First-principles data

Formula  Space group  System  Theory  Remark  Result
PtAg8  I4/mmm  (301) surface  r²SCAN  -  work function Φ 4.52 eV
Mg3CdS4  P-43m  -  G₀W₀@r2SCAN (with r2SCAN's spin-orbit coupling added)  -  theoretical lowest direct energy gap at the G0W0 level including spin–orbit interaction 4.53 eV; theoretical difference between the direct and fundamental band gaps (G0W0+SOC) 0.00 eV
calcium beryllium selenide (CaBe2Se3)  Cc, monoclinic  -  HSE06  -  theoretical minimum direct band gap 3.48 eV; theoretical band gap including spin-orbit coupling 3.15 eV; crystallographic density D_x 3.96 g/cm³; energy above the convex hull of competing phases 199 meV/atom
intermetallic BaZn  Pm-3m, cubic  (221) facet  r²SCAN  perhaps lowered by a distortion  specific surface energy 0.48 J m-2
AgCuZnGeTe4  I-4, tetragonal  -  r²SCAN  -  bulk modulus 50 GPa
titanium aluminum nitride (Ti2AlN)  P63/mmc, hexagonal  (0001) facet  r²SCAN  -  specific surface energy 2.37 J m-2
Ag2HgGeSe3S  Cm, monoclinic  (010) facet  r²SCAN  -  specific surface energy 0.32 J m-2
copper nickel oxide (Cu2NiO3)  Pmmn, orthorhombic  -  r2SCAN+U  -  crystallographic density D_x 6.59 g/cm³; energy above the convex hull of competing phases 47 meV/atom
LiBa2Sn6  Cmmm  -  r²SCAN  -  net magnetization 0.00 Bohr magnetons per atom
Er2Te4O11  C2/c  -  r²SCAN  -  phononic thermal conductivity κ_ph parallel to the crystallographic a axis at room temperature from the BTE at the r2SCAN level 3.15 W/(m·K); b-axis κ_l at room temperature obtained by solving the BTE with the r²SCAN functional 2.72 W/(m·K); κ_L along c at room temperature (r2SCAN-BTE) 2.35 W/(m·K); phonon mean-free-path at a normalised accumulated thermal conductivity of 0.5 at room temperature (Peierls–Boltzmann equation, r²SCAN) 33.3 nm; average lattice thermal conductivity κ_L at room temperature without isotope scattering (Boltzmann transport equation, r2SCAN) 2.57 W/(m·K); Γ_4ph/Γ_total of heat-carrying phonons at room temperature (r2SCAN, BTE) 7.6 %
HfH2Te  R-3m, rhombohedral  -  r2SCAN+rVV10  -  bulk modulus 49 GPa
palladium indium germanide (Pd4InGe)  Pmc21, orthorhombic  -  r²SCAN  -  root-mean-square Fermi speed ⟨v_F²⟩^(1/2) 5.68 10⁵ m/s; ħω_p,a 4.36 eV; ω_p,b 2.68 eV; ω_p (E ∥ c) 3.32 eV